Q: What does PET-OMAD-S+D3(BJ) (machine-learned potential) give for K2BrCl (P-6m2)?
A: The mixing energy relative to KCl and KBr in the P63/mmc structure is 9.277 meV atom⁻¹.